Calculated properties

At the r²SCAN+rVV10 level, the (001) surface of β (C2/m) Ga2O3 (Δμw = -1.0 eV relative to an isolated H2O molecule at 0 K, most stable of the terminations sampled) (remark: not checked against measurements) shows a water coverage of 5.4 H2O per nm².